DFT results

* PH3 on unpassivated ZrN(100), 0.73 intact molecules per nm²: r²SCAN+rVV10 (remark: the program warned about an electronic state) shortest bond from adsorbate P to surface Zr 2.79 Å, largest P-H bond length change upon adsorption -0.001 Å